formula  case  theory  remark  total EI cross section (15 eV) [Å²]  total EI cross section (20 eV) [Å²]  total EI cross section (30 eV) [Å²]  total EI cross section (50 eV) [Å²]  total EI cross section (70 eV) [Å²]  total EI cross section (100 eV) [Å²]
gaseous (COF)2  name: oxalyl fluoride  binary-encounter-Bethe (BEB) theory on G0W0 levels//ωB97X-D3(BJ)  not checked against measurements  0.122  1.06  3.44  6.16  7.32  7.83